Calculated properties

| formula | space group | case | method | remark | result | measured |
|---|---|---|---|---|---|---|
| dibarium titanate | #62 | - | DFT-HSE06 | - | computed band-gap energy 3.52 eV | - |
| Pr3Nd2Ge3(10-12) | #193 | - | DFT-r2SCAN | - | surface energy γ 0.90 J/m² | - |
| tin(II) tungstate | #60 | - | r2SCAN+rVV10 | - | computed band-gap energy 2.65 eV | SnWO4 (β, P213): optical gap = 2.91 eV (powder, microcubes) |
| Tl9GaTi3O12 | P21 | - | DFT-r2SCAN | - | volume per atom 20.0 A^3/atom | - |
| Ba3Ga3Sn2SbO14(10-10) | #150 | - | DFT-r2SCAN | - | VBM depth below vacuum 5.50 eV | - |
| Ca9In3O2 | #12 | - | DFT-r2SCAN | - | crystallographic density Dx 3.39 g/cm^3; energy relative to the most stable decomposition products 22 meV atom⁻¹; cohesive energy 3.48 eV atom⁻¹; density of states at the Fermi level 0.32 per eV per atom | - |
| CdRh2S4 | Fd-3m | (111) surface | DFT-r2SCAN | - | surface energy γ 1.06 J/m² | - |
| Be4BPS4(11-20) | #160 | - | DFT-r2SCAN | - | surface energy γ 0.86 J/m² | - |
| Sr4SiTeS | #24 | - | r2SCAN+rVV10 | - | total magnetic moment per atom 0.00 μB per atom | - |
| P2O3 | P21 | - | r2SCAN+rVV10 | - | ΔEf -1.77 eV atom⁻¹ | P4O6 (P21/m): formation enthalpy = -1641.2 kJ/mol, or -1.701 eV/atom (298 K) |
| WPtAg | #129 | - | DFT-PBEsol | - | modulus of rigidity 79 GPa; Young modulus 212 GPa | - |
| La6Cu5Sb8 | #82 | - | DFT-r2SCAN | - | total magnetic moment per atom 0.00 μB per atom | - |
| La2IrCl2 | #164 | - | DFT-r2SCAN | - | volume per atom 29.7 A^3/atom | - |
| CdAs2O6 | P-31m | - | HSE06 with spin-orbit coupling where it matters, over all directions | - | effective mass of electrons 0.30 m_e | - |
| LaCo2Al9 | P6/mmm | (21-31) surface, no spin | DFT-PBEsol | - | surface energy γ 1.48 J/m² | - |
| orthorhombic CaHfO3 | Pnma | (010) surface | r2SCAN+rVV10 | - | surface energy γ 1.58 J/m² | - |
| Cs8Zn11GeS16 | #1 | Na at the Zn position (Na_Zn) | the study of a defect (r2SCAN, against HSE06's band edges, with one trapped carrier's self-interaction removed) | - | E_form (mid-gap Fermi level, growth conditions favoring the defect) -0.18 eV | - |
| Hf2Nb4Ge3C4 | P-6m2 | - | DFT-r2SCAN | - | crystallographic density Dx 8.99 g/cm^3; energy relative to the most stable decomposition products 74 meV atom⁻¹; cohesive energy 6.83 eV atom⁻¹; density of states at the Fermi level 0.37 per eV per atom | - |
| Ti9C6Bi2 | #8 | - | DFT-r2SCAN | the magnetic order is undecided | site magnetic moment (max.) 0.11 μ_B; Js 0.05 T; magnitude of the spin polarization at the Fermi level 15 % | - |
| CsTa20Te3Se5 | #8 | - | r2SCAN+rVV10, with faces that a learned potential relaxed and DFT didn't | - | formation energy of a 5 nm nanoparticle from MLIP-relaxed slabs (no DFT relaxation) -0.233 eV atom⁻¹ | - |
| RbLiSn2 | P-1 | - | r2SCAN+rVV10 | - | relative area of the most exposed facet family in the Wulff construction 32 %; equilibrium crystal shape (ECS) flatness 1.22; elongation of the equilibrium morphology 1.35; sphericity of the Wulff shape 0.88 | - |
| titanium disilicide | #65 | - | DFT-r2SCAN | - | modulus of rigidity 111 GPa; Young modulus 260 GPa | TiSi2 (Fddd): shear modulus = 115 GPa; TiSi2 (orthorhombic, Fddd): Young's modulus = 255.6 GPa |
| Al2Ge2Te5 | #164 | - | r2SCAN+D4 | - | modulus of rigidity 16 GPa; Young modulus 41 GPa | - |
| ZrTiMoO7 | #14 | - | r2SCAN+rVV10 | - | crystallographic density Dx 4.83 g/cm^3; energy relative to the most stable decomposition products 61 meV atom⁻¹; cohesive energy 6.62 eV atom⁻¹ | - |
| strontium hexagallate magnetoplumbite | - | - | DFT-r2SCAN | - | volume per atom 10.4 A^3/atom | - |
| D022 TaPt3(114) | - | - | DFT-r2SCAN | - | surface energy γ 2.30 J/m² | - |
| YAu3Zn2 | #65 | - | DFT-r2SCAN | - | bulk modulus B0 119 GPa | - |
| Pb2HfO4 | #41 | - | DFT-HSE06 | - | computed minimum direct band gap 3.26 eV | - |
| HoCuZn2O4 | #164 | - | DFT-HSE06 | 4f levels left out | computed minimum direct band gap 3.45 eV | - |
| Sn4SbTe3 | #139 | - | r2SCAN+rVV10 | - | ΔEf -0.19 eV atom⁻¹ | - |
| Sc2Hf2N3F2 | #166 | - | DFT-r2SCAN | - | crystallographic density Dx 8.11 g/cm^3; energy relative to the most stable decomposition products 69 meV atom⁻¹; cohesive energy 6.70 eV atom⁻¹; density of states at the Fermi level 0.29 per eV per atom | - |
| Zn2Ni3O8 | #12 | neutral O vacancy (V_O) | r2SCAN+U | - | vacancy-induced change in total magnetic moment 0.00 μ_B | - |